gaseous GeCl2(OH2)⁻, doublet, in loosely held pieces, anion of: aquadichlorogermanium
functional: ωB97X-D3(BJ)
Hirshfeld atomic charge of Ge: -0.17 e
Hirshfeld charge q(Cl) per atom: -0.35 e
Hirshfeld ρs(Ge): 0.86
Hirshfeld ρs per Cl atom: 0.07

gaseous GeMeBr2⁺, singlet, cation of: dibromo(methyl)germanium
functional: ωB97X-D3(BJ)
Hirshfeld atomic charge of Ge: 0.60 e
Hirshfeld (stockholder) charge of the coordinated methyl group: 0.16 e
Hirshfeld charge q(Br) per atom: 0.12 e

gaseous GeH(OH)2⁺, singlet, cation of: hydridodihydroxogermanium
functional: ωB97X-D3(BJ)
Hirshfeld atomic charge of Ge: 0.91 e
Hirshfeld partial charge on the terminal hydrogen bound to the central germanium: 0.08 e
Hirshfeld group charge of each hydroxido ligand: 0.00 e

gaseous GeCl3(acac), name: (acetylacetonato)trichlorogermane
functional: ωB97X-D3(BJ)
Hirshfeld atomic charge of Ge: 0.47 e
algebraically smallest Hirshfeld charge of an individual chlorine atom: -0.21 e
most positive chlorine Hirshfeld atomic charge: -0.15 e
stockholder (Hirshfeld) charge of the coordinated acetylacetonate: 0.05 e